[r2SCAN] Al3O6Y [C2/c], at a temperature of 300 K: lattice contribution to the thermal conductivity = 8.3 W/m-K, lattice thermal conductivity κ_pure of isotopically pure material = 8.3 W/m-K, lattice contribution to the thermal conductivity with 100 nm grains = 5.7 W/m-K, thermal diffusivity α (lattice only) = 3.1 mm²/s, ρc_v = 2.64 MJ/(m³ K), heat-capacity-weighted anharmonic linewidth (% of frequency) = 1.5
[r2SCAN+rVV10] Br6Ca2Sn [P-31m], at a temperature of 300 K: lattice contribution to the thermal conductivity = 0.93 W/m-K, lattice thermal conductivity κ_pure of isotopically pure material = 0.93 W/m-K, lattice contribution to the thermal conductivity with 100 nm grains = 0.81 W/m-K, thermal diffusivity α (lattice only) = 0.76 mm²/s, ρc_v = 1.23 MJ/(m³ K), heat-capacity-weighted anharmonic linewidth (% of frequency) = 4.2